Computed values

Crystal & Space group & Case & Theory & Remark & CQ(¹¹⁵In) [MHz] & Site spin magnetisation (Voronoi-cell integration) [electrons] \\
\hline
bixbyite In2O3 & Ia-3 & C on O's site, charge +3, spin 1/2, about C1 symmetry, nucleus: In with 5 O at 2.09 to 2.14 Å, 3.64 Å from the atom with the most spin & PBEsol on HSE06 geometries & this charge is never the stable one & 212 & 0.006 \\